Simulation summary

formula  case  theory  remark  solute segregation energy, referenced to a substitutional site in bulk Ru (negative values favour segregation) [eV]
Mo segregating to the (21$\bar{3}$1) twin boundary of hexagonal close-packed Ru  Ru-site substitution, d = 0.2 Å from the GB plane, GB area per solute 0.93 nm²  r²SCAN  this method missed its lab check  -0.19